{"formula": "tetragonal Ba2 Ca1 Re1 S6", "sg": "No. 87", "xc": "DFT (r2SCAN)", "remark": "doubtful: it includes the strain energy of another functional's geometry", "formation energy [eV/atom]": -1.43}